{"formula": "Cu2Ti3O7", "sg": "P-1, No. 2", "xc": "r2SCAN+U", "density [g/cc]": 4.30, "formation energy ΔEcp relative to the most competing phases [meV/atom]": 46}
{"formula": "NbRuSi2", "sg": "Pnma, No. 62", "xc": "r2SCAN meta-GGA", "modulus of rigidity (G) [GPa]": 119, "tensile modulus [GPa]": 302}